When an O atom (bonded to 1 Ga and 2 Zn; to 1 In, 1 Ga and 2 Zn without the defect; 3.31 Å from the defect) at interstitial H (charge -1; as a hydroxyl; nearest metals In at 2.5 Å, In at 2.5 Å, In at 2.6 Å, Zn at 2.9 Å and Ga at 3.1 Å) in amorphous InGaZnO4 is calculated with HSE06 on r2SCAN geometries (remark: such values missed their lab check; a learned potential made the glass; metals trap two of the electrons, and in HSE06 such forms are almost never as stable as charge +1; includes a lasting rearrangement of the glass), the ¹⁷O QCC (C_Q) is -4.04 MHz.